Computed values

compound & space group & system & method & remark & result \\
\hline
β-Si$_3$N$_4$ & - & Rh in an interstitial position, charge -2, spin 1/2, about C3h symmetry, nucleus: N with 3 Si at 1.73 to 1.74 Å, 6.0 Å from the atom with the most spin, mean of 6 alike & PBEsol on HSE06 geometries & this charge is never the stable one & isotropic ¹⁴N hyperfine coupling a 2.03 MHz; axial ¹⁴N hyperfine coupling b (A∥ = a + 2b) 0.08 MHz; quadrupole coupling eQVzz/h of ¹⁴N -2.24 MHz; net spin on the atom (in its Voronoi cell) 0.003 electrons \\
transition state 2 of the aqueous-phase WO$_2$(OH)-OWO$_2$OH + HBr reaction (W–O scission, cluster model of WO$_3$) & - & 3 further explicit waters, etchant at 1 mol/L, its parts already together, a path on which the metal first binds the new group; at this point: 2 H transfers & ωB97M-V/SMD//B3LYP-D4 & - & W-O Wiberg bond order (bond to the leaving group) 0.91; intrinsic atomic orbital charge on the central W 1.93 e; intrinsic atomic orbital charge on the leaving O -0.84 e \\
Ru substituting for Si at the (211) twin boundary in C11b MoSi2 & - & one solute atom per 0.85 nm² & RPBE & not checked against measurements & Rice-Wang change in the work of separation per solute atom (negative if embrittling) (solute left where the cleavage finds it) 1.03 eV \\
amorphous Ga-Zn-O with Ga:Zn = 1:1 & - & O atom (bonded to 2 Ga and 1 Zn; 2.79 Å from the defect) at an O vacancy with one H 4.0 Å away (charge -1; as H on metal; the missing O was bonded to 2 Ga and 2 Zn; the metals nearest to the vacant site are Ga at 1.3 Å, Zn at 1.8 Å, Zn at 2.1 Å, Zn at 3.2 Å and Zn at 3.4 Å) & r²SCAN & not checked against measurements; a learned potential made the glass; metals trap two of the electrons; without the cell's charged background, about 0.2 eV higher per unit of positive charge; with the core hole its sign may differ & initial-state O 1s binding-energy shift (relative to its element's mean in the defect-free film) -0.29 eV; initial-state O 1s binding-energy shift (relative to the same atom without the defect) -0.08 eV \\
reaction Si$_3$H$_8$* → SiH$_3$SiH$_2$SiH$_2$* + H* on Ru/Si-terminated CsCl-type RuSi(110) precovered with 14.4 Si per nm² & - & in-plane cell area 0.97 nm² & optB88-vdW//rev-vdW-DF2 & the same calculation in rev-vdW-DF2 missed its lab check on clean surfaces' barriers; the clean surface was searched harder than the layer; it binds differently on the clean surface & energy of the transition state less that on the clean surface, both relative to the gas 2.95 eV \\
ZnTe & - & Al-on-Zn substitution adjacent to a Te vacancy, charge +1, Cs symmetry, local vibrational mode: the 2nd highest of 4 & r²SCAN & the structure may be metastable in r2SCAN & share of the mode's kinetic energy (on the defect's Al) 0.87; share of the mode's kinetic energy (on a Te 2.70 Å from the defect's Al, the higher in share of 2 such) 0.05; share of the mode's kinetic energy (on a Te 2.70 Å from the defect's Al, the lower in share of 2 such) 0.05; angle of the motion from a ⟨110⟩ direction (for the defect's Al) 0 degrees \\
4H-SiC & P6$_3$mc, No. 186 & F-on-C substitution adjacent to a vanadium-on-Si substitution, 4H polytype, charge -1, spin 3/2, on the hexagonal site of Si and the quasi-cubic site of C, about Cs symmetry, nucleus: Si with 3 C at 1.86 to 1.93 Å, 2.77 Å from the atom with the most spin, mean of 2 alike & r2SCAN on HSE06 geometries & the isotropic part lacks core polarization & isotropic ²⁹Si hyperfine coupling a -45.8 MHz; axial ²⁹Si hyperfine coupling b (A∥ = a + 2b) -6.66 MHz \\
gaseous Mo(CO)(CNMe) & - & name: carbonyl(methyl isocyanide)molybdenum & binary-encounter-Bethe (BEB) theory on G0W0 levels//ωB97X-D3(BJ) & not checked against measurements; a ground state's spin is unsure & total electron-impact ionization cross section at 8 eV 0.813 Å²; total electron-impact ionization cross section at 10 eV 2.28 Å²; total electron-impact ionization cross section at 12 eV 3.56 Å²; total electron-impact ionization cross section at 15 eV 5.78 Å²; total electron-impact ionization cross section at 20 eV 9.57 Å²; total electron-impact ionization cross section at 30 eV 14.4 Å² \\